DFT results

Compound  Case  Theory  CBM depth below vacuum [eV]  experiment
rhombohedral Sb₂Se₃  two-dimensional structure, 1 ML  PBE+D3(BJ)  4.8  Sb2Se3 (Pnma): electron affinity = 4.15 eV